DFT results

RhPdBi4 (P4/mmm), (101) facet, 11.6 Å film
functional: HSE12s
remark: doubtful: it includes the strain energy of another functional's geometry
surface energy: 0.57 J m-2